Computed values

According to r2SCAN, monoclinic GeSe3Sn2 (#12) (C2/m ordered phase) has a volume of 26 Å³/atom.
At the PET-OMAD-S (machine-learned potential) level, monoclinic Al6AsGa2N4Sb3 (#8) (+1.5% axial strain in the [010] direction) shows an energy relative to the unstrained cell of 1.789 meV/atom and a uniaxial stress, positive in tension of 2.172 GPa.
According to HSE06, cubic CGaTi3 (#221) has a calculated band gap of 0.0 eV.
According to OFR2, monoclinic Ag2MgSe3SiTe (#8) has a volume of 26 Å³/atom.
According to PET-MAD-S 1.6 (machine-learned potential), rhombohedral As2NaSn2 (#166) (ε = +1.5% along [1-100], all other strain components zero) has an energy relative to the unstrained cell of 1.310 meV/atom and a uniaxial stress, positive in tension of 1.075 GPa.
According to PBEsol, orthorhombic CuLiS (#63) has a mean electron mass of 0.18 m_e.
According to PBEsol, orthorhombic Ge2NiSi2Zr3 (#25) (using the Ti3NiGe2Si2 cell parameters) has a density of states within about 0.2 eV of the Fermi level of 0.387 states/eV per atom.
According to HSE06, Sc2AsS (R-3m) has a density of states within about 0.2 eV of the Fermi level of 0.299 states/eV per atom and a mean Fermi velocity of 7.604 10⁵ m/s.